Calculations on an O atom (bonded to 2 Ga and 1 Zn; 2.65 Å from the defect) at interstitial H (charge -1; as H on metal; nearest metals Ga at 1.5 Å, Zn at 2.3 Å, Ga at 3.1 Å, Ga at 3.2 Å and Ga at 3.2 Å) in a-In–Ga–Zn–O with cation ratio In:Ga:Zn = 1:2:1 with r²SCAN (remark: not checked against measurements; a learned potential made the glass; usually not the lowest form at this charge; without the cell's charged background, about 0.2 eV higher per unit of positive charge; with the core hole its sign may differ) yield an initial-state O 1s binding-energy shift (relative to its element's mean in the defect-free film) of -0.06 eV and an initial-state O 1s binding-energy shift (relative to the same atom without the defect) of 0.11 eV.
Calculations on adsorbed Ru(cyclo[C(CH₂CH₂)CHCHCHCH]) on RuAl(110) with an outermost layer of both Al and Ru atoms with r2SCAN+rVV10//rev-vdW-DF2 (remark: the same calculation in rev-vdW-DF2 missed its lab check; the slab's lower magnetic state isn't used) yield a formation energy (against Ru(s), CH4(g) and H2(g)) of 7.10 eV.
With LDA on r2SCAN+rVV10 geometries, we obtain for a ferroelectric o-phase (Pca21) Hf₀.₅Zr₀.₅O₂ (001) layer between two grounded Mo (110) contacts (8 cation planes thick, ordered alloy, bcc Mo strained to fit the film, abrupt single-domain model, polarization counted from cubic fluorite, with Y in place of all the outermost cations and 1/2 O removed for each outermost cation at its top interface, at the bottom electrode) (remark: the same calculation in r2SCAN+rVV10 missed its lab check; includes any change in the interface's bonding) a change in the electron barrier on polarization switching (pointing away from the electrode minus toward it) of 0.08 eV.
Calculations on an Au_{Ti} center in rhombohedral Pb₂ZrTiO₆ (space group R3m) (under the most favourable growth conditions for the dopant, Δμ_Au = 0 eV and Δμ_Ti = -8.05 eV relative to the elemental phases) with r2SCAN with HSE06 band edges (remark: not checked against measurements) yield a formation energy with Fermi level at valence band top (charge +1) of 1.71 eV, a formation energy with Fermi level at valence band top (charge 0) of 3.17 eV, a formation energy with Fermi level at valence band top (charge -1) of 4.65 eV, a formation energy with Fermi level at valence band top (charge -2) of 6.48 eV, a formation energy with Fermi level at valence band top (charge -3) of 7.82 eV and a formation energy with Fermi level in mid gap of 2.00 eV.
With r2SCAN+rVV10, we obtain for C54-TiSi₂(001), restructured from the clean surface, after adsorbing 23.0 F per nm² (A = 1.57 nm² per surface cell) (remark: a rebuilt layer, which a real surface needn't reach; from a provisional projection; r2SCAN+rVV10's magnetism here may be an artefact) a mean ICOHP of the intact back bonds to Si, Ti before the modification (surface Ti bonded to 3 F of the added atoms) of -1.87 eV and a mean ICOHP of the intact back bonds to Si, Ti after the modification (surface Ti bonded to 3 F of the added atoms) of -2.16 eV.
Calculations on a Ru_{Bi} center in monoclinic BiSbTe₃ (space group P2/m) (ordered alloy) with r2SCAN+rVV10 yield a Bader charge of the Ru atom (defect charge -1) of 0.08 e.
With RPBE on r2SCAN geometries, we obtain for interstitial Pd diffusion in cubic HfN (space group Fm3̄m) (remark: not checked against measurements) a migration barrier (in all three dimensions) of 1.20 eV, a solution energy at the highest saddle (against bulk Pd) of 9.37 eV, an energy of the true interstitial above the lowest form, where it takes a host atom's site of 1.15 eV and a migration barrier as a true interstitial, never resting on a host atom's site of 0.05 eV.
Calculations on vacancy-assisted Sb migration in cubic RhAl (space group Pm3̄m) (Al-site substitutional–vacancy pair, vacancy also on the Al site) with optB86b-vdW on r2SCAN geometries (remark: not checked against measurements) yield a solute-vacancy binding energy (positive if they attract) of 0.65 eV.
Calculations on a N_{O} center in rutile GeO₂ (space group P4₂/mnm) (spin-polarized, total moment 0 μB at charge state +5 and 1 μB at charge state +4, not the lowest-energy structure but a metastable one at charge state +4) with r²SCAN (remark: it has rearranged away from the named sites; the same atoms are lower as another defect; an unsure charge correction; such values missed their lab check) yield a relaxation energy (charge +5, from the geometry of charge +4) of 1.24 eV, a Huang Rhys factor (charge +5, from the geometry of charge +4) of 28, an effective phonon energy (charge +5, along the +5/+4 configuration coordinate) of 38 meV and an effective phonon energy (charge +4, along the +5/+4 configuration coordinate) of 37 meV.
With r²SCAN, we obtain for an O atom (bonded to 3 In; 3.86 Å from the defect) at an O vacancy holding one H (charge -1; as H on metal; the missing O was bonded to 4 In; nearest metals In at 2.0 Å, In at 2.2 Å, In at 2.4 Å, In at 2.6 Å and Ga at 3.4 Å) in amorphous In-Ga oxide (In:Ga = 2:1) (remark: such values missed their lab check; a learned potential made the glass; it may ionize in a larger cell; metals trap two of the electrons, and in HSE06 such forms are almost never as stable as charge +1; includes a lasting rearrangement of the glass) a quadrupole coupling C_Q of ¹⁷O of 4.09 MHz and a field-gradient asymmetry η of 0.53.
Calculations on polar orthorhombic HfO₂ (space group 29) with cation-site Sc at 6.25% and compensating O vacancies on 1.56% of the O sublattice (polar-phase (111) in-plane lattice, ε∥ = 0%, this phase in its lowest-energy epitaxial orientation, single quasirandom Hf₃₀Sc₂O₆₃ supercell) with LDA (remark: not checked against measurements) yield an energy relative to the polar Pca21 film of -0.2 meV per formula unit.
Calculations on V_O near the a-SiO₂/β-Ga₂O₃(2̄01) interface (site with 4 Ga nearest neighbours, 6.1 Å into β-Ga₂O₃ from interface 1) with HSE06 (remark: one site in one model; a metastable level; not converged with the cell's size; this method missed its lab check) yield a vertical level above valence band of β-Ga2O3 (charge +1 to +2) of 2.70 eV, a relaxation energy after the vertical transition (charge +1 to +2) of 1.11 eV and a mass-weighted displacement ΔQ between the charge states (+2/+1) of 3.1 amu^½ Å.
With PBEsol on HSE06 geometries, we obtain for a Mn_{Ti} center in antiferrodistortive SrTiO₃ (charge -1, spin 2, about C1 symmetry, nucleus: Ti with 6 O at 1.83 to 2.04 Å, 3.91 Å from the atom with the most spin) (remark: not checked against measurements; some of the distortion may be the host's own) a quadrupole coupling eQVzz/h of ⁴⁷Ti of -26.3 MHz.
Calculations on V_{Zn}-V_{Se} in zinc-blende ZnSe (space group F4̄3m) (ground-state structure at each charge state q) with HSE06 (remark: not checked against measurements) yield a lowest principal value of the elastic dipole (positive if it expands the crystal) (charge +1, Fermi level at the valence band top) of 1.4 eV, a middle principal value of the elastic dipole (positive if it expands the crystal) (charge +1, Fermi level at the valence band top) of 3.4 eV and a highest principal value of the elastic dipole (positive if it expands the crystal) (charge +1, Fermi level at the valence band top) of 5.0 eV.
With binary-encounter-Bethe (BEB) theory on Hartree-Fock orbitals with an ωB97M-V threshold, we obtain for gaseous SiPh(OMe)3 (name: trimethoxy(phenyl)silane) (remark: this method missed its lab check) a peak total electron-impact ionization cross section of 27.0 Å².
Calculations on a free-standing (001) slab of antipolar orthorhombic (Pbca) ZrO₂ with 6 cation layers (indexed with a = 10.1 Å, b = 5.3 Å, c = 5.1 Å, no adsorbates, Gd-doped in the first cation layer, 2 Gd on Zr sites and 1 O vacancy per 53 Å² cell) with r2SCAN+rVV10 (remark: not checked against measurements; includes a lasting rearrangement of the host) yield a solution energy (taking up bixbyite Gd2O3 and giving off monoclinic ZrO2) of -0.333 eV per Gd and a change on doping in the vacuum-level step (face near the dopants minus far face) of -0.08 eV.